Q: What does DFT-PBE give for AuNbCGe [R3m]?
A: The cell volume per atom is 17.9 Å³ per atom.

Task: estimate the DFT (r2SCAN) result for Si2SnGe [P31m] (-2% biaxial strain in the (0001) plane).
Answer: cell volume per atom 23.3 Å³ per atom

Q: What does PBE+D3(BJ) give for WMoSe2Te2 [P3m1] (at 1 GPa)?
A: The cell volume per atom is 21.5 Å³ per atom.

Task: estimate the MACE-MPA-0 (machine-learned potential) result for TlAuP2 [R3m].
Answer: cell volume per atom 24.6 Å³ per atom